| crystal | symmetry | system | theory | remark | result |
|---|---|---|---|---|---|
| monoclinic As1 Li2 S3 Se1 Tl1 | Cm | - | PBEsol | - | m_h* (harmonic average over directions) 0.459 mₑ; G_Hill 13.63 GPa; VRH-averaged elastic modulus E 35.38 GPa; highest Γ-point phonon frequency of the simulation cell 391.3 cm^-1; alloy formation enthalpy from the I-42m parent compounds Li₂TlAsS₄ and Li₂TlAsSe₄ 1.432 meV atom⁻¹; isotropic Poisson ratio (VRH) 0.298 |
| monoclinic S3 Sb6 Se2 Te4 | Cm | ultrathin sheet, 1 layer | vdW-DF3-opt1 | doubtful: it includes the strain energy of another functional's geometry | formation energy -0.15 eV atom⁻¹ |
| orthorhombic Ca1 N2 Si1 | Pna2₁ | O(N) (site 1 of 2), 1 in 16 | r2SCAN+D3(BJ)-ATM | - | substitution energy E_sub -0.51 eV |
| triclinic ordered PbS₀.₆₂₅Se₀.₃₇₅ | P-1 | neutral Pb(Se) (site 2 of 2), 32-atom cell | r2SCAN | - | average displacement of first-nearest-neighbor atoms away from the defect site 0.045 Å; largest displacement magnitude among host-lattice atoms 0.078 Å |